## hydroxylated α-Al2O3(0001), with 15.3 bridging OH per nm², band of the bend of OH bonded to two Al and Hf (mixed with the skeletal bend at CH bonded to two C; the 3rd highest in wavenumber of 3 such; 3 modes per cell) at the reacting site after the step O-H* + Hf(MeCp)2Me(OMe) → O-Hf(MeCp)2(OMe)* + CH4, 1.4 nm² cell
r2SCAN+rVV10 results
remark: the product may have lower forms
portion of the band attributable to the stated motion: 54 %

## amorphous SiO<sub>2</sub> with a surface OH density of 4.1 nm⁻², band of the rock of CH3 bonded to N (the higher in wavenumber of 2 such; 3 modes per cell) at the reacting site before the step O-H* + O-Hf(NEtMe)3* → (O)2Hf(NEtMe)2* + HNEtMe (earlier: Hf(NEtMe)4 binds at O-H and loses NEtMe as HNEtMe), 1.5 nm² cell
r2SCAN+rVV10 results
remark: one small patch, and a learned potential made the glass
portion of the band attributable to the stated motion: 36 %

## hydroxylated monoclinic HfO2(-111), with 2.3 terminal OH and 2.3 bridging OH per nm², band of the torsion of OH bonded to Hf (mixed with the motion of the slab's own bonds; one mode per cell) at the reacting site before the step O-H* + Hf(OMe)4 → O-Hf(OMe)3* + MeOH, 1.3 nm² cell
r2SCAN+rVV10 results
remark: less sure, as it couples to atoms that were held
portion of the band attributable to the stated motion: 63 %

## β-Si<sub>3</sub>N<sub>4</sub>(0001) covered with NH<sub>2</sub> (6.0 nm⁻²) and NH (6.0 nm⁻²), band of the scissor of NH2 bonded to Si (mixed with the antisymmetric deformation of CH3 bonded to N; one mode per cell) at the reacting site after the step N-H* + SiMe2(NMe2)2 → N-SiMe2(NMe2)* + HNMe2, 1.5 nm² cell
r2SCAN+rVV10 results
remark: the product may have lower forms
portion of the band attributable to the stated motion: 68 %

## NH<sub>2</sub>/NH<sub>3</sub>-terminated AlN(0001) (3:1 ratio, all surface Al atoms capped), band of the rock of NH2 bonded to Al (mixed with the torsion of NH2 bonded to Al; the 2nd highest in wavenumber of 3 such; 2 modes per cell), 1.0 nm² cell
r2SCAN+rVV10 results
remark: the slab has an unscreened polarization field
portion of the band attributable to the stated motion: 50 %

## (110)-oriented silicon with hydrogen surface termination outside the reaction site, band of the rock of CH3 bonded to Si (mixed with the wag of SiH2 bonded to C and Si; the higher in wavenumber of 2 such; 2 modes per cell) at the reacting site after the step SiH3CH3(g) → SiH2CH3* + H* (at two bonded surface atoms (bare Si and bare Si)), 1.3 nm² cell
r2SCAN+rVV10 results
remark: the product may have lower forms
portion of the band attributable to the stated motion: 59 %

## OH/H-terminated Ge(100)-(2×1) (one of each per dimer, all OH on the same side of the dimer row), band of the twist of CH2 bonded to C and N (mixed with the rock of CH3 bonded to C; the lower in wavenumber of 2 such; 2 modes per cell) at the reacting site after the step O-H* + Hf(NEtMe)4 → O-Hf(NEtMe)3* + HNEtMe, 1.3 nm² cell
r2SCAN+rVV10 results
remark: the product may have lower forms
portion of the band attributable to the stated motion: 73 %

## clean GaN(0001)-2×2 with Ga adatoms, band of the antisymmetric stretch of H bonded to two Ga (mixed with the symmetric stretch of H bonded to two Ga; one mode per cell) at the reacting site after the step H2O(g) → OH* + H* (at an adatom and the nearest rest atom (bare Ga and bare Ga)), 1.0 nm² cell
r2SCAN+rVV10 results
remark: the product may have lower forms
portion of the band attributable to the stated motion: 51 %

## clean Ru(0001), band of the rock of CH3 bonded to O (mixed with the up-and-down vibration of H bonded to three Ru; 2 modes per cell) at the reacting site before the step OMe* + H* → MeOH (earlier: MeOH dissociates at a bond to H), 1.0 nm² cell
r2SCAN+rVV10 results
portion of the band attributable to the stated motion: 74 %

## clean Mo(110), band of the rock of CH3 bonded to C (mixed with the C-C stretch of CH3 bonded to C; the lower in wavenumber of 2 such; one mode per cell) at the reacting site after the step EtSH → SEt* + H* (EtSH dissociates at a bond to H), 1.1 nm² cell
r2SCAN+rVV10 results
remark: the product may have lower forms
portion of the band attributable to the stated motion: 56 %

## hydroxylated β-Ga<sub>2</sub>O<sub>3</sub>(010) (5.8 terminal OH/nm², 5.8 bridging OH/nm²), band of the torsion of OH bonded to Ga (mixed with the skeletal bend at Ga bonded to four O; the lower in wavenumber of 2 such; 3 modes per cell), 1.4 nm² cell
r2SCAN+rVV10 results
remark: noisy force constants; less sure, as it couples to atoms that were held
portion of the band attributable to the stated motion: 57 %